Formula	Space group	Case	Theory	Remark	Result	experiment
MoVS2Se2	P3m1	neutral S vacancy defect (next to 3 Mo), 24-atom supercell	PBE+D3(BJ)	-	density of electronic states g(E) within roughly 0.4 eV on either side of the Fermi level 0.357 states/eV per atom; spin polarization around the Fermi energy -16.54 %; total spin magnetic moment of the cell 3.271 Bohr magnetons; maximum site-projected spin moment 0.732 Bohr magnetons	-
LaIrNiAs2	P4/nmm	(100) surface plane, thickness t = 6.5 Å	MACE-MPA-0 (machine-learned potential)	-	surface energy σ 0.95 J/m^2	-
GaAl2PAs2	P3m1	-	DFT-HSE06	-	calculated widest band gap in the vicinity of the Fermi level 1.963 eV; calculated energy gap between occupied and unoccupied states 1.963 eV	-
scheelite-type NaO4I	-	(001) surface plane, thickness t = 8.8 Å	SCAN	-	ionization potential (IP) 8.71 eV	-
LiNbO3-type TiFeO3	-	-	PBE+U	-	maximum site-projected spin moment 3.711 Bohr magnetons	TiFeO3 (R-3): ordered moment 4 μB (for Fe, approximate, neutron diffraction)
Pt2In3Al	Cmmm	(010) surface plane, thickness t = 12.5 Å	DFT (LDA)	doubtful: it includes the strain energy of another functional's geometry	surface energy σ 1.48 J/m^2	-
TiMo6	C2/m	(100) surface plane, thickness t = 8.9 Å	DFT-PBE	-	density of electronic states g(E) within roughly 0.2 eV on either side of the Fermi level 0.735 states/eV per atom	-
Cs2AgYCl6	Fm-3m	Ce substituting for Y, 1 in 4	MACE-MPA-0 (machine-learned potential)	-	energy of substitution 0.28 eV	-